DFT results

Sr4Zn3Si in Pmm2 by r²SCAN => worst-axis resistivity scaling figure of merit ρ0 × λ 107 ×10⁻¹⁶ Ω m²
RuIr in No. 187 by r²SCAN => worst-axis resistivity scaling figure of merit ρ0 × λ 5.04 ×10⁻¹⁶ Ω m²
Pd6AlSe2 in No. 107 by r²SCAN => worst-axis resistivity scaling figure of merit ρ0 × λ 49.2 ×10⁻¹⁶ Ω m²
Sr2Pd4GeSb3 in P-4m2 by r²SCAN => worst-axis resistivity scaling figure of merit ρ0 × λ 25.8 ×10⁻¹⁶ Ω m²
Ba6Pt2IBr3 in C2/m by r2SCAN+rVV10 => worst-axis resistivity scaling figure of merit ρ0 × λ 370 ×10⁻¹⁶ Ω m²
UAu2 in P6/mmm by r²SCAN => worst-axis resistivity scaling figure of merit ρ0 × λ 42.0 ×10⁻¹⁶ Ω m²
Y2ZrAs3 in No. 139 by r²SCAN => worst-axis resistivity scaling figure of merit ρ0 × λ 22.5 ×10⁻¹⁶ Ω m²
Sr2GaAsN in No. 11 by r²SCAN => worst-axis resistivity scaling figure of merit ρ0 × λ 149 ×10⁻¹⁶ Ω m², spin polarisation of the current -11 %